Calculated properties

Q: What does MACE-MPA-0 (machine-learned potential) give for Zn3Bi2 (space group P-3m1)?
A: The atomic volume is 25 Å^3/atom.

Q: What does PBEsol give for CoFe$_{3}$Ni$_{4}$ (space group P4/mmm, no. 123) (under +3% shear between [100] and [001])?
A: The mean nearest-neighbour distance is 2.445 Å, the min. Fe–1NN distance is 2.452 Å and the longest Fe bond length in the first coordination shell is 2.528 Å.

Task: estimate the PBEsol result for ordered Mg$_{0.375}$Hg$_{0.625}$S (space group R3m, no. 160).
Answer: calculated direct gap E$_{g}$,dir 0.282 eV

Q: What does vdW-DF give for C$_{16}$H$_{4}$F$_{6}$P$_{2}$Te$_{2}$ (space group P$\bar{1}$, no. 2)?
A: The m$_{h}$* (harmonic average over directions) is 1.644 m₀.